Calculated properties

r²SCAN on HSE06 geometries gives the Cl-H pair (Cl$_{O}$–H$_{i}$) in monoclinic O$_2$Zr (P2$_1$/c, No. 14) (charge -1, spin 1/2, on the O site with 3 Zr at a mean 2.09 Å, about C1 symmetry, nucleus: Zr with 7 O at 2.05 to 2.34 Å and 1 Cl at 3.28 Å, 4.02 Å from the atom with the most spin) an atomic spin population (Voronoi partitioning) of 0.034 electrons.
r2SCAN gives Cl on N's site in wurtzite AlN (P63mc) (net spin 1 μB at charge +1 and 0 μB at charge 0, in a metastable form at charge 0) (remark: such values missed their lab check) an emission bandwidth at 0 K for hole capture by a center of charge 0 of 0.68 eV.
HSE06 on r²SCAN geometries predicts that an In atom (bonded to 6 O; 2.83 Å from the defect) at interstitial H (charge +1; as a hydroxyl; nearest metals In at 2.5 Å, In at 2.6 Å, In at 2.7 Å, In at 2.8 Å and In at 2.9 Å) in amorphous In$_2$O$_3$ (a-In$_2$O$_3$) (remark: such values missed their lab check, which had only other elements; a learned potential made the glass) has a C_Q (e²qQ/h) of ¹¹⁵In of 144 MHz.
r²SCAN+rVV10//rev-vdW-DF2 predicts that the dissociation of adsorbed HCHO into adsorbed CH$_2$ and O on Ir(111) with 1.9 preadsorbed Cp ligands per nm² (surface cell area 1.61 nm²) (remark: the same calculation in rev-vdW-DF2 missed its lab check on clean surfaces' barriers; an adsorbed state may be short-lived; the layer has a lower arrangement that the search missed) has a reverse activation energy relative to the separately adsorbed products of 1.28 eV.
PBEsol gives tetragonal Al$_3$Nb (I4/mmm, No. 139) (D022 structure, shear on the (001) plane in the [110] direction, remaining stresses relaxed to zero) a true stress in shear at 1.4% strain of 1.54 GPa, a true stress in shear at 3.5% strain of 3.81 GPa, a true stress in shear at 7% strain of 7.47 GPa, a true stress in shear at 10.5% strain of 10.8 GPa, a true stress in shear at 14% strain of 13.7 GPa and a true stress in shear at 17.5% strain of 15.9 GPa.
PBE0-D3(BJ)/SMD//B3LYP-D4 predicts that the aqueous oxidation of the Si-Si bond of Si(SiH3)3-SiH3 (a cluster model of silicon) by H2O2 with HF (3 further explicit waters, etchant at 1 mol/L, its parts already together, multistep oxidation) (remark: this method missed its lab check; the change with temperature is unreliable) has a log10 of the reaction rate per bond in 1/s from the Eyring equation at 80 °C with the preassociated etchant complex at 1 M of -5.5.
HSE06 on r²SCAN geometries predicts that an In atom (bonded to 7 O; to 6 O without the defect; 3.57 Å from the defect) at an O vacancy with one H 2.3 Å away (charge -1; as H on metal; the missing O was bonded to 3 In; the metals nearest to the vacant site are In at 1.3 Å, In at 2.0 Å, In at 2.5 Å, In at 3.7 Å and In at 3.8 Å) in amorphous In-Ga oxide (In:Ga = 3:1) (remark: such values missed their lab check, which had only other elements; a learned potential made the glass; the structure isn't a minimum in HSE06; it may ionize in a larger cell; metals trap two of the electrons, and in HSE06 such forms are almost never as stable as charge +1) has a C_Q (e²qQ/h) of ¹¹⁵In of 143 MHz.
LAK on r²SCAN geometries predicts that an In atom (bonded to 4 O and 1 H; to 5 O without the defect; 1.89 Å from the defect) at an O vacancy holding one H (charge +1; as H on metal; the missing O was bonded to 2 In and 1 Zn; nearest metals Zn at 1.8 Å, In at 2.0 Å, In at 2.3 Å, In at 3.2 Å and Zn at 3.5 Å) in amorphous oxide of In and Zn in the atomic ratio 1:2 (remark: such values missed their lab check, which had only other elements; a learned potential made the glass) has a C_Q (e²qQ/h) of ¹¹⁵In of -76 MHz.
r²SCAN+rVV10 gives the etch step (*Ge)GeF3 + Br(g) → *Ge• + GeBrF3(g) (Br• breaking the last Ge-Ge back bond; once the site has reacted with 2 F2) on (2×1) Ge(100) with F on every dimer atom, one each (1.28 nm² surface cell) (remark: this method missed its lab check on barriers; a barrierless path may exist; any barrier to the etchant's arrival is left out; its electronic state is in doubt; other bonds change too; semilocal DFT tends to lower or remove radicals' barriers; the saddle covers only a later part of the step; the saddle covers only part of the step) a reverse activation barrier relative to the adsorbed products of 0.44 eV.
r²SCAN+rVV10 predicts that a surface Mo atom (bonded to 2 H and 10 Mo; level with the adsorbate-free surface's top heavy atom) beside reacted SiH3 (split into SiH (on Mo) and 2 × H (on Mo)) on bare Mo(110) (coverage 0.89 per nm²) (remark: other products may be lower) has a min. Mo-H bond distance of 1.94 Å, a d$_{max}$(Mo–H) of 2.04 Å, a Mo-Mo bond length (min) of 2.67 Å and a max. Mo-Mo bond distance of 3.17 Å.
CCSD(T)//ωB97X-D3(BJ) gives the gas-phase conversion of MoH$_2$Cl$_2$ to MoH$_3$Cl via protonolysis by H$_2$ with release of HCl (remark: the same calculation in ωB97M-V missed its lab check on transition metals' reaction enthalpies) a molar reaction enthalpy Δ$_r$H at T = 298 K of 143.3 kJ/mol.
r²SCAN+rVV10 gives a slab model of the monoclinic HfO$_2$ (100) surface (P21/c, free-standing, 6 cation layers) (2 N substituted for 3 O, 1× per 27 Å² surface cell on each side) (remark: not checked against measurements) a mean cation–N bond length for 4-coordinate N at the surface of 2.10 Å, a mean Bader charge q$_B$ of μ_4-N at the surface of -1.66 e, a mean cation–O bond length for 2-coordinate O at the surface of 2.01 Å, a mean Bader charge q$_B$ of μ_2-O at the surface of -1.29 e, a mean cation–O bond length for 4-coordinate O at the surface of 2.22 Å and a mean Bader charge q$_B$ of μ_4-O at the surface of -1.38 e.
r²SCAN+rVV10 on rev-vdW-DF2 geometries predicts that an ordered monolayer of the alkyne C8H6 (R-C≡CH → RCC* + ½ H2, R = phenyl) on adsorbate-free Au(111) surface (coverage 3.43 molecules nm⁻², 1 per surface cell) (remark: not checked against measurements; without the herringbone reconstruction) has an energy of reaction per attached molecule starting from the unfunctionalised substrate and the gas (negative if downhill) of -0.33 eV and a Φ$_{bare}$ of 5.28 eV.
PW6B95-D3(BJ)//ωB97X-D3(BJ) gives the gas-phase reaction HfCpCl3 + HOSiH2OSiH2OH → Hf(OSiH2OSiH2OH)CpCl2 + HCl (second reactant: a molecular model of a pair of neighbouring silanols; surface modeled: silica) (remark: not checked against measurements; the new group bends back onto the metal, which a surface may not allow) a molar reaction enthalpy Δ$_r$H at T = 298 K of -23.7 kJ/mol.
r²SCAN+rVV10 gives the band of the rock of CH3 bonded to N (mixed with the umbrella of CH3 bonded to Si; the highest in wavenumber of 3 such; one mode per cell) at the reacting site after the step SiMe3* → SiMe2* + Me* (earlier: SiMe3(NMe2) dissociates at its bond to NMe2) on bare aluminum (111) substrate (cell area 1.1 nm²) (remark: not checked against measurements; the product may have lower forms) an IR intensity per cell with the field normal to the surface of 0.7 km/mol.
PBE0-D3(BJ) on r²SCAN+rVV10 geometries gives the reaction Si-O + HCl → Si-Cl + H-O of one molecule with one Si-O bond in Si$_{30}$B$_8$O$_{72}$ glass (a borosilicate with cation ratio B:Si = 4:15) (attack on the Si of an SiO4 unit at one 1.62 Å bond chosen for a low saddle point, leaving O shared by 2 Si with a bridging angle of 127°) (remark: barely checked against measurements; the glass is a bond-switching model; probably about 0.2 eV too low, to judge by coupled cluster on molecules) a transition-state energy relative to the gas-phase molecule and pristine glass of 0.83 eV and an activation energy relative to the molecule's lowest-energy state next to the bond of 1.26 eV.